tetragonal YPtCd [I4mm], neutral platinum antisite on the cadmium site, 27-site supercell, all Δμ = 0 relative to the elemental phases by LDA (remark: doubtful: it includes the strain energy of another functional's geometry) -> E_f -0.9 eV
monoclinic GeSn3Si2N8 [C2], neutral vacancy on the tin sublattice (site 2 of 2), 28-site supercell, all Δμ = 0 relative to the elemental phases by LDA (remark: doubtful: it includes the strain energy of another functional's geometry) -> E_f 8.4 eV
trigonal TiMoN2 [P3m1], neutral vacancy on the molybdenum sublattice (site 1 of 2), 32-site supercell, all Δμ = 0 relative to the elemental phases by r2SCAN (remark: doubtful: it includes the strain energy of another functional's geometry) -> E_f 1.6 eV
rhombohedral Zn3AlGaO6 [R3m], neutral interstitial zinc, 33-site supercell, all Δμ = 0 relative to the elemental phases by PBE -> E_f 3.3 eV
rhombohedral Ge3Si3N8 [R3], neutral vacancy on the nitrogen sublattice (next to 2 Ge and 1 Si), 28-site supercell, all Δμ = 0 relative to the elemental phases by PBE (remark: doubtful: it includes the strain energy of another functional's geometry) -> E_f 2.8 eV
triclinic TaCuAl10 [P-1], neutral vacancy on the aluminum sublattice (next to 10 Al, 1 Cu and 1 Ta), 36-site supercell, all Δμ = 0 relative to the elemental phases by PBEsol -> E_f 0.6 eV
FeB-type LaSi [Pnma], neutral La vacancy, 32-atom cell, Si-rich by r2SCAN+D3(BJ)-ATM -> E_f 1.5 eV
trigonal MgCd2ZnO4 [P3m1], neutral interstitial zinc, 32-site supercell, all Δμ = 0 relative to the elemental phases by PET-OMat-S (machine-learned potential) -> E_f 1.0 eV
trigonal TiZr2N3 [P-3m1], neutral vacancy on the nitrogen sublattice (next to 6 Zr), 24-site supercell, all Δμ = 0 relative to the elemental phases by PET-MAD-S 1.6 (machine-learned potential) -> E_f 3.0 eV
willemite-II Si3N4 [I-43d], neutral interstitial nitrogen, 28-atom supercell, N-rich conditions by r2SCAN+rVV10 (remark: doubtful: it includes the strain energy of another functional's geometry) -> E_f 4.9 eV
orthorhombic WMo7N8 [Pmm2], neutral interstitial nitrogen, 32-site supercell, all Δμ = 0 relative to the elemental phases by PBEsol -> E_f 3.1 eV
orthorhombic Mg2PtO4 [Imma], neutral vacancy on the oxygen sublattice (next to 3 Mg and 1 Pt), 28-site supercell, all Δμ = 0 relative to the elemental phases by LDA -> E_f 4.4 eV
LiPd2Sb [Fm-3m], neutral Li-on-Pd antisite, 32-atom cell, from the pure elements by MACE-MPA-0 (machine-learned potential) -> E_f 0.0 eV
MoNiP [P-62m], neutral Mo vacancy, 27-atom cell, from the pure elements by revPBE (remark: doubtful: it includes the strain energy of another functional's geometry) -> E_f 0.3 eV
trigonal TaWS2Se2 [P3m1], neutral tantalum antisite on the tungsten site, 24-site supercell, all Δμ = 0 relative to the elemental phases by MACE-MPA-0 (machine-learned potential) (remark: doubtful: it includes the strain energy of another functional's geometry) -> E_f -0.8 eV
cubic Ag [Fm-3m], neutral nitrogen interstitial, 27-site supercell, all Δμ = 0 relative to the elemental phases by r2SCAN+D4 (remark: doubtful: it includes the strain energy of another functional's geometry) -> E_f 2.9 eV